DFT results

compound	system	functional	remark	saddle-point energy with respect to the gaseous reactant [eV]
reaction W((CH3)3CN)2(N(CH3)2)2* → W(CH3C(CH2)(CH3)N)((CH3)3CN)(N(CH3)2)2* + H* on Si-terminated tetragonal WSi2(112)	-	rev-vdW-DF2	this method missed its lab check	-1.39
the reaction Ir(cod)(Cp)* → Ir(cyclo[CCH2CH2CHCHCH2CH2CH])(Cp)* + H* on Ir(211) precovered with 1.6 (Cp) per nm²	1.82 nm² cell, cod: 1,5-cyclooctadiene	r²SCAN+rVV10//rev-vdW-DF2	the same calculation in rev-vdW-DF2 missed its lab check on clean surfaces' barriers; the barrier may be far too high, as the path may not begin at the reactant's lowest pose; any barrier to entering the layer is left out	-2.78
SiH3CH3* → CH3* + SiH3* on I-precovered, Si-terminated TaSi2(10-12) (6.5 I/nm²)	slab cell with a surface area of 1.53 nm²	rev-vdW-DF2	this method missed its lab check on clean surfaces' barriers; the barrier may be far too high, as the path may not begin at the reactant's lowest pose; the surface itself rearranges; the search may have missed a lower arrangement of the layer; only an estimate, as no saddle converged	1.64
the reaction Ru(dmbd)(CO)3* → Ru(CH3C(CH2)C(CH2)CH2)(CO)3* + H* on Al-terminated RuAl(100) precovered with 1.9 CH3CH(CH2)CH3 per nm²	1.61 nm² cell, dmbd: 2,3-dimethylbutadiene	rev-vdW-DF2	this method missed its lab check on clean surfaces' barriers; any barrier to entering the layer is left out; DFT didn't follow the whole path	-0.19
surface reaction HCOOH(ads) → HCO(ads) + OH(ads) on (CH3)3CN-covered Mo(321) (3.0 (CH3)3CN per nm²)	slab cell with a surface area of 1.67 nm²	r²SCAN+rVV10//rev-vdW-DF2	the same calculation in rev-vdW-DF2 missed its lab check on clean surfaces' barriers; the layer has a lower arrangement that the search missed; counts from the reactant's rearranged layer; the top may be too high, as its layer is in a higher form than the reactant's; the search may have missed a lower arrangement of the layer; any barrier to entering the layer is left out	-1.28
decomposition of surface-bound CH3CH(CH3)OH to surface-bound CH3C(CH3)OH and H on Rh(111) with 6.0 coadsorbed Cl atoms per nm²	slab cell with a surface area of 1.01 nm²	r²SCAN+rVV10//rev-vdW-DF2	the same calculation in rev-vdW-DF2 missed its lab check on clean surfaces' barriers; the barrier may be too high, as the path starts above the reactants' lowest state; the barrier may be too low, as DFT didn't follow the whole path; any barrier to entering the layer is left out; the slab's lower magnetic state isn't used	0.07
Al(CH3)3* → Al(CH3)2* + CH3* on ruthenium(0001) with a preadsorbed acac layer of 2.5 acac per nm²	1.59 nm² cell, acac: acetylacetonate	RPBE//rev-vdW-DF2	the barrier may be too low, as DFT didn't follow the whole path; any barrier to entering the layer is left out; the saddle is mainly another motion than the bond's breaking	0.28
decomposition of SiH3N(CH3)2* to SiH2N(CH3)2* + H* over Co/Si-terminated CoSi(100) in the presence of preadsorbed atomic chlorine (8.5 atoms/nm²)	slab cell with a surface area of 1.17 nm²	r²SCAN+rVV10//rev-vdW-DF2	the same calculation in rev-vdW-DF2 missed its lab check on clean surfaces' barriers; the surface itself rearranges; the energy of spin polarization is rev-vdW-DF2's; the layer rearranges into a higher form than its reference, and a lower one may exist; any barrier to entering the layer is left out; the slab's lower magnetic state isn't used	0.21